| Crystal | Case | Method | Remark | Result |
|---|---|---|---|---|
| bare (010) face of beta-Ga2O3 | surface Ga atom (bonded to 3 O, and to C of the adsorbate; 0.3 Å above the adsorbate-free surface's top heavy atom) beside reacted AlMe2(OiPr) (split into C4H10AlO (on Ga and O) and CH3 (on Ga)), adsorbed at an areal density of 0.73/nm² | r²SCAN ΔSCF on r²SCAN+rVV10 geometries | its lab check passed, but had no case like this; the surface is metastable, as it has a lower form; its calibration, in a metal, may not carry over; other products may be lower | EB(Ga 2p3/2) (adsorbate-free surface E_vac = 0, calibrated to one experimental line) 1123.10 eV |
| SiHCl2 adsorbed on the O-precovered (14.5 nm⁻²), Si-terminated (112) surface of tetragonal WSi2 | A = 1.24 nm² | rev-vdW-DF2 | this method missed its lab check on clean surfaces; the surface itself rearranges; the layer rearranges into a higher form than its reference, and a lower one may exist; an adsorbed state may be short-lived; the layer has a lower arrangement that the search missed; may include a further rebuilding of the surface | formation energy relative to HCl(g), SiH4(g) and H2(g) -1.08 eV; adsorption energy penalty vs. the clean surface (positive = weaker binding) 1.57 eV |
| monoanion [TeF3(OH)2]⁻ in water solution | distorted square pyramidal, S = 0 | B3LYP-D4/C-PCM with no outer waters | - | length of the O–H bond to the most positive H atom 0.975 Å; zero-point vibrational energy 80.6 kJ/mol; coordination number of the Te center 5 |
| transformation of SiF3(SiH2F) plus H2O2 into SiF3(OSiH2F) plus H2O under aqueous conditions | purely implicit solvation in pure water, undissociated molecules at 1 M | r²SCAN-D4/SMD//B3LYP-D4 | checked against only a few measurements | reaction free energy at 25 °C -569.2 kJ/mol |
| P-stacked heterobilayer of GaSe-structured AlSe over SnS2 with the AbC AbbA stacking sequence | stacking sequence read from the bottom up, capital letters denote anions, lattice-matched by strain | rev-vdW-DF2 with spin-orbit coupling | not checked against measurements | calculated energy gap 0.63 eV |
| monoclinic (P21/c) HfO2 with La on 6.25% of the cation sites and W on 3.12% of the cation sites | stress-free, one quasi-random Hf29La2WO64 cell | HSE06 | not checked against measurements | calculated energy gap (counting any defect levels) 4.06 eV |
| non-crystalline Ga-Zn oxide of metal composition Ga:Zn = 5:1 | Ga atom (with a share of the trapped electrons; neighbours O at 1.84, 1.93 and 2.10 Å; nearest metal Ga at 2.49 Å; 1.67 Å from the defect) at an O vacancy (charge 0; the missing O was bonded to 3 Ga; nearest metals Ga at 1.2 Å, Ga at 1.7 Å, Ga at 2.6 Å, Ga at 3.1 Å and Ga at 3.1 Å) | r2SCAN | not checked against measurements; a learned potential made the glass; includes a lasting rearrangement of the glass; with the core hole its sign may differ | initial-state gallium 1s core-electron binding energy minus its mean value in the film without defects 0.21 eV; Ga 1s binding energy shift in the initial-state approximation, relative to the same atom without the defect -0.45 eV |
| clean Si(111)-2×2 with adatoms | band of the Si-H stretch of SiH bonded to three Si (mixed with the antisymmetric Ge-H stretch of GeH3 bonded to Si; one mode per cell) at the reacting site after the step GeH4(g) → GeH3* + H* (at an adatom and the nearest rest atom (bare Si and bare Si)), 1.5 nm² cell | PBEsol | the product may have lower forms | harmonic frequency 2089 cm-1 |